DFT results

DFT (r2SCAN) run on Ag13Au2 [P-1], 197Au Mössbauer spectrum finished: quadrupole splitting ΔE_Q of Au = -0.23 mm/s, electric field gradient V_zz at Au = -2.10 ×10²¹ V/m², gold electric field gradient (EFG) asymmetry parameter = 0.45